Computed values

monoclinic CrMnB2 (P2/c), periodic 2/2 multilayer
functional: DFT (r2SCAN)
near-Fermi-level density of states (DOS, window half-width ≈ 0.4 eV): 0.653 states/eV per atom
spin polarization P close to the Fermi level: 32.89 %
maximum site-projected spin moment: 2.114 μB

triclinic Ta2GdLaO8 (P-1), periodic 2/2 multilayer
functional: MACE-MPA-0 (machine-learned potential)
Hill shear modulus: 57.93 GPa
Hill-averaged Young's modulus: 151.1 GPa
VRH Poisson's ratio: 0.304
vL (polycrystal): 5.065 km/s
transverse elastic wave velocity in the polycrystal: 2.687 km/s
elastic Debye temperature θD: 375.0 K